1. tantalum-doped 2H-MoS2 (P63/mmc) at a doping concentration of 2.3×10²¹ cm⁻³ (12.5% of Mo sites), neutral dopants periodically arranged in the layered bulk, cell fixed to the undoped r2SCAN+rVV10 one, spin-orbit interaction omitted: HSE06 on r²SCAN+rVV10 geometries (remark: this method missed its lab check) theoretical Eg(charged) − Eg(neutral) for the undoped host with as many holes in jellium -0.072 eV, optical effective mass of the undoped host with the same number of holes in a jellium background 0.862 m_e, unscreened plasma energy of the pristine host with as many holes and a uniform compensating background charge 1.92 eV
2. Mn substituting for Al at the Σ3 (111)[1-10] symmetric tilt grain boundary in CsCl-type IrAl, one solute atom per 0.62 nm²: DFT-PBEsol (remark: not checked against measurements; the fracture surfaces are metastable) Rice-Wang embrittlement energy per solute atom, signed negative for embrittlers and positive for cohesion enhancers, solute at its lowest-energy site on either fracture surface -0.04 eV
3. the gas-phase dissociation SeOF → SeF + O: B2GP-PLYP-D3(BJ)//ωB97X-D3(BJ) (remark: not checked against measurements) dissociation energy at 0 K 4.29 eV
4. ionizing collision of an electron with a free BHI2 molecule producing BI2 + H⁺ + 2e: B2GP-PLYP-D3(BJ)//ωB97X-D3(BJ) (remark: not checked against measurements) thermodynamic energy threshold E_thr at 0 K 17.80 eV
5. W(CO)6 adsorption on AlN(0001) covered by NH2 on 0.75 and NH3 on 0.25 of the top Al atoms, adsorbed as the whole molecule, 1.00 per square nanometre: r²SCAN+rVV10 (remark: the slab has an unscreened polarization field) Bader net charge on the adsorbed molecule or its fragments -0.03 e, adsorption-induced vacuum level shift 0.28 eV
6. aqueous half-reaction [MoO2Cl(OH)2]²⁻ + H2O + H⁺ + e⁻ ⇌ [MoCl(OH)5]²⁻: ωB97M-V/SMD//B3LYP-D4 with 12 explicit outer waters (remark: the method's mean absolute error on like measurements is 0.19 V) E° vs SHE 0.13 V
7. second saddle point along the reaction coordinate for Ge–Sn cleavage by OH⁻ in water (GeSn modeled as a Ge(OH)3-SnH3 cluster), 3 further explicit waters, etchant at 1 mol/L, associative path; at this point: Ge-Sn breaks: ωB97M-V/SMD//B3LYP-D4 Ge(central)–Sn(leaving) Wiberg index 0.31, net atomic charge of the germanium centre from intrinsic atomic orbitals 1.64 e, IAO atomic charge on the departing Sn atom -0.10 e
8. amorphous mixed oxide of indium, gallium and zinc in the atomic proportions 1:3:2, Ga atom (neighbours O at 1.80, 1.83, 1.87 and 1.91 Å; nearest metal Zn at 3.05 Å; 4.17 Å from the defect) at an O vacancy (charge +1; the missing O was bonded to 1 In, 1 Ga and 1 Zn; nearest metals Ga at 1.7 Å, Zn at 2.0 Å, In at 2.5 Å, Ga at 3.1 Å and In at 3.5 Å): HSE06 on r²SCAN geometries (remark: a learned potential made the glass; this form is never the stable one in HSE06) s-orbital spin population in the atom's PAW sphere 0.003 electrons, l = 1 projected spin population in the atom's PAW augmentation sphere 0.005 electrons, l = 2 spin population in the atom's PAW augmentation sphere 0.002 electrons
9. the gas-phase ion-pair formation e⁻ + InHI2 → InI2⁺ + H⁻ + e⁻: r²SCAN-D4//ωB97X-D3(BJ) (remark: not checked against measurements) thermodynamic energy threshold E_thr at 0 K 9.38 eV
10. gas-phase oxidative-addition pathway from CuCl + CH3CH2I to Cu(C2H5)ClI: CCSD(T)//ωB97X-D3(BJ) (remark: the same calculation in ωB97M-V missed its lab check on activation energies; a lower saddle may exist; backside and radical paths weren't searched; its basis overbinds saddles with such heavy atoms, so the barrier is probably too low) ΔH‡(298 K) relative to separated reactants on the triplet surface 198.4 kJ/mol
11. the product complex of the gas-phase ligand exchange MoF5 + Al(CH3)3 → Mo(CH3)F4 + Al(CH3)2F, doublet: r²SCAN-D4//ωB97X-D3(BJ) (ωB97X-V for some structures) (remark: not checked against measurements) relative enthalpy at 298 K (vs. separated reactants) -232.8 kJ/mol
12. gaseous GeCl3(NEt2), name: trichloro(diethylamino)germane: ωB97M-V//ωB97X-D3(BJ) N 2p contribution to the hole orbital after ionisation without geometry relaxation 68 %, C 2p contribution to the hole orbital after ionisation without geometry relaxation 11 %, H 1s contribution to the hole orbital after ionisation without geometry relaxation 10 %, Cl 3p contribution to the hole orbital after ionisation without geometry relaxation 6 %, RMS radius of the vertically ionized orbital 1.6 Å
13. α-cristobalite SiO2(101) with 4.9 Q³ silanols/nm², C atom (in C6H6N; bonded to H and 2 C; one of 5 alike) of the adsorbed product of the step OH* + aniline → NHPh* + H2O, adsorbate coverage of 0.61 per nm²: r²SCAN on r²SCAN+rVV10 geometries (remark: the product may have lower forms) ground-state q_Bader(C) 0.03 e, final-state partial charge on C from Bader analysis, including the charge of the core hole -1.25 e, increase in the adsorbate's Bader electron population with the core hole (an overestimate of the charge transfer) 0.10, range of initial-state C 1s core-level shifts among like atoms (max − min) 0.30 eV
14. free pair of neutral yttrium and hafnium atoms, ΔE = E_pair − ΣE_atom, lowest electronic state identified: scalar-relativistic r²SCAN (remark: not checked against measurements; lacks spin-orbit coupling, which matters here) pair interaction energy at an interatomic distance of 1.1 Å 139.2 eV, pair interaction energy at an interatomic distance of 1.2 Å 89.34 eV, pair interaction energy at an interatomic distance of 1.3 Å 57.72 eV, pair interaction energy at an interatomic distance of 1.4 Å 37.43 eV, pair interaction energy at an interatomic distance of 1.5 Å 23.90 eV, pair interaction energy at an interatomic distance of 1.6 Å 14.97 eV
15. amorphous indium zinc oxide with an atomic In:Zn ratio of 5:1, In atom (bonded to 5 O; 3.15 Å from the defect) at an O vacancy holding one H (charge -1; as H on metal; the missing O was bonded to 3 In; nearest metals In at 1.9 Å, In at 2.0 Å, In at 2.4 Å, In at 2.7 Å and Zn at 4.0 Å): LAK on r²SCAN geometries (remark: such values missed their lab check, which had only other elements; a learned potential made the glass; the structure isn't a minimum in HSE06; it may ionize in a larger cell; metals trap two of the electrons, and in HSE06 such forms are almost never as stable as charge +1) ¹¹⁵In nuclear quadrupole coupling constant (C_Q) 309 MHz
16. scandium-doped wurtzite AlN (25% of cation sites), (0001) epitaxial film, biaxial strain of +2%, alloy modelled by one Al36Sc12N48 SQS, spatially uniform P reversal passing through hexagonal BN-like layers: DFT (LDA) ferroelectric polarization Ps along c, half of the total reversal 2P_s 101.5 μC cm⁻²
17. the gas-phase dissociative electron attachment e⁻ + Cu(acac)(CO) → Cu(CO) + acac⁻, acac: acetylacetonato: PBE0-D3(BJ)//ωB97X-D3(BJ) (remark: not checked against measurements) thermodynamic energy threshold E_thr at 0 K 1.65 eV
18. N on O's site in amorphous InGaZnO4 of low density (5.53 g/cm³), at an O site originally bonded to Ga at 1.90 Å, Zn at 2.02 Å, In at 2.11 Å, Zn at 2.12 Å, Fermi level at the conduction band minimum, against ½N2 and ½O2: DFT-HSE06 (remark: a learned potential made the glass; not checked against measurements, and a related check on crystals missed; one site in one model) E_f (q = +1) 5.50 eV, E_f (q = -1) 3.70 eV
19. H2PO4⁻-promoted hydrolytic scission of the Si–N bond of the Si3N4 model cluster Si(NHSiH3)2F-NHSiH3 in water, 3 added explicit waters, c(etchant) = 1 mol/L, along the associative path: LC-ωPBE-D3(BJ)/SMD//B3LYP-D4 (remark: this method missed its lab check) relative Gibbs energy of the pre-reactive complex (25 °C, separated reactants as zero) 27.1 kJ/mol, ΔG_TS1 relative to the sum of the isolated reactants (Si–O bond making, T = 25 °C) 43.1 kJ/mol, ΔG for forming the first intermediate, an adduct, from the separate reactants at 25 °C 32.3 kJ/mol, G(TS2) − G(separated reactants) for H transfer at 25 °C 38.8 kJ/mol, free energy of intermediate 2 (an adduct) with respect to the isolated reactants at 25 °C 35.7 kJ/mol, Gibbs free energy change at 25 °C from the isolated reactants to the third transition state (transfer of hydrogen) 39.9 kJ/mol
20. Si(CH3)4 + AlH3 → SiH(CH3)3 + AlH2(CH3) (gas-phase ligand exchange): transition-state theory with Eckart tunneling on CCSD(T)//ωB97X-D3(BJ) (remark: not checked against measurements) decadic logarithm of the reaction rate constant in cm³ per molecule per second at 100 °C in the high-pressure limit -27.1, decadic logarithm of the reaction rate constant in cm³ per molecule per second at 200 °C in the high-pressure limit -24.3, decadic logarithm of the reaction rate constant in cm³ per molecule per second at 300 °C in the high-pressure limit -22.4, decadic logarithm of the reaction rate constant in cm³ per molecule per second at 400 °C in the high-pressure limit -21.0
21. gas-phase dissociation MoO2Cl(OMe)⁺ → MoO2Cl + OCH3⁺ (rearranged): ωB97M-V//ωB97X-D3(BJ) (remark: not checked against measurements) energy of dissociation at 0 K 0.47 eV
22. TiSi(210) surface reaction SiI3* → SiI2* + I* (Si-terminated slab, cell edges b < c < a): harmonic transition-state theory on r²SCAN+rVV10//rev-vdW-DF2 (remark: the same calculation in rev-vdW-DF2 missed its lab check on barriers; an adsorbate has partly split; further bonds break past the saddle) log10 of the forward rate coefficient in s⁻¹ at 200 °C 11.8, log10 of the forward rate coefficient in s⁻¹ at 300 °C 11.9, log10 of the forward rate coefficient in s⁻¹ at 400 °C 11.9
23. the reaction SiHF* → SiH* + F* on Si-terminated IrSi(011) (axes b < a < c): r²SCAN+rVV10//rev-vdW-DF2 (remark: the same calculation in rev-vdW-DF2 missed its lab check) activation energy (Ea) relative to the adsorbed reactant state 0.45 eV
24. Si (No. 227), Co on Si's site at the Frank partial of interstitial type, Burgers vector 1/3⟨111⟩, line along ⟨110⟩, fault plane (111), core structure: 5/7 ring, with every atom fourfold, one defect per 15.4 Å of line: DFT-r2SCAN distance between Co and its closest neighboring atom at the core, charge 0 2.16 Å, Löwdin atomic charge of Co at the dislocation core (defect charge state 0) 0.48 e, Hirshfeld magnetic moment of Co at the dislocation core in charge state 0 0.70 μ_B, distance r from the core center, most stable site, charge state 0 0.8 Å, excess Voronoi volume of its most stable site in the clean dislocation core, for charge state 0 -3.9 %